1. epsilon-tungsten hemicarbide, Ti at the W position, substitution level 1/18: SG4 density of states within about 0.4 eV of the Fermi energy 0.522 states/eV per atom